DFT results

isolated slab with 6 metal-atom layers built from bulk P21/c ZrO2 in the (-111) orientation, H2O-covered faces (2 per face), doped with 2 Y on Zr sites and 1 O vacancy per 44 Å² cell, dopants at the film center
functional: r2SCAN+rVV10
remark: not checked against measurements
ECN_av(Y): 6.45
mean yttrium bond length ⟨d⟩: 2.273 Å
mean QTAIM charge of Y: 2.24 e
shortest Y–Y distance: 3.57 Å
shortest Y–V_O distance: 1.98 Å
average change in host bond vectors far from the dopant sites: 0.05 Å